Computed values

formula; system; theory; remark; isotropic ¹⁷O hyperfine coupling a [MHz]; axial ¹⁷O hyperfine coupling b (A∥ = a + 2b) [MHz]
monoclinic hafnia; V_O-Nb_Hf complex, charge -3, spin 1, on the O site with 3 Hf at a mean 2.08 Å, about C1 symmetry, nucleus: O with 3 Hf at 2.04 to 2.24 Å and 1 Nb at 2.23 Å, 2.23 Å from the atom with the most spin; r2SCAN on HSE06 geometries; "the ground state is unsure; in a test radical the isotropic part was over 25% off the all-electron value"; -3.41; -2.49